Calculated properties

Within PBEsol ΔSCF on r2SCAN+rVV10 geometries, a C atom (in C2H6N; bonded to 3 H and N; one of 2 alike) of reacted Ta(NMe2)5 (split into C8H24N4Ta (on Ge) and C2H6N (on Ge)) on bare Ge(100), with buckled dimers (p(2×2)) (coverage 0.78 per nm²) (remark: not checked against measurements; other products may be lower) is found to have a C 1s BE shift, ref. C bonded to 3 H and N in gaseous Ta(NMe2)5 of -0.76 eV.